{"formula": "platinum", "sg": "Fm-3m, No. 225", "xc": "RPBE on rescaled PBEsol geometries", "bulk N(EF) [states/(eV atom)]": 2.21}
{"formula": "cobalt disilicide", "sg": "Fm-3m, No. 225", "xc": "PBEsol on rescaled r2SCAN geometries", "bulk N(EF) [states/(eV atom)]": 0.337}
{"formula": "Mo3Al", "sg": "Pm-3n", "xc": "PBEsol on rescaled r2SCAN geometries", "bulk N(EF) [states/(eV atom)]": 0.406}
{"formula": "tantalum monophosphide", "sg": "I4_1md, No. 109", "xc": "PBEsol on rescaled r2SCAN geometries", "bulk N(EF) [states/(eV atom)]": 0.0339}
{"formula": "iridium", "sg": "Fm-3m, No. 225", "xc": "PBEsol + non-self-consistent spin-orbit coupling on rescaled r2SCAN geometries", "bulk N(EF) [states/(eV atom)]": 0.910}
{"formula": "rhodium monosilicide", "sg": "Pnma, No. 62", "xc": "PBEsol + non-self-consistent spin-orbit coupling on rescaled r2SCAN geometries", "bulk N(EF) [states/(eV atom)]": 0.286}
{"formula": "moly disilicide", "sg": "I4/mmm, No. 139", "xc": "r2SCAN", "bulk N(EF) [states/(eV atom)]": 0.0679}
{"formula": "vanadium disilicide", "sg": "P6_222, No. 180", "xc": "RPBE on rescaled r2SCAN geometries", "bulk N(EF) [states/(eV atom)]": 0.732}